First-principles data

- gaseous SeH(NHtBu), name: (tert-butylamido)hydridoselenium: ωB97M-V//ωB97X-D3(BJ) Se 4p share of the orbital emptied by vertical ionization 94 %, root-mean-square radius of the orbital emptied by vertical ionization 1.5 Å